Simulation summary

| crystal | theory | remark | binding energy of the free neutral atom to the sheet (positive if bound) [eV] |
|---|---|---|---|
| interstitial vanadium inside the layer in free-standing monolayer 2H-WS2 | rev-vdW-DF2 | the same atoms are lower as another defect; not checked against measurements | 1.14 |
| single Br atom adsorbed on a suspended 2H-MoS2 monolayer | r²SCAN+rVV10 | not checked against measurements | 0.72 |
| an adatom of Pt on free-standing monolayer 1T-SnS2 | HSE06 hybrid DFT | not checked against measurements | 4.17 |
| isolated nitrogen adatom on an unsupported phosphorene monolayer | rev-vdW-DF2 | the same atoms are lower as another defect; not checked against measurements | 3.79 |
| single H atom adsorbed on a suspended 2H-WSe2 monolayer | HSE06 hybrid DFT | the same atoms are lower as another defect; not checked against measurements | 0.24 |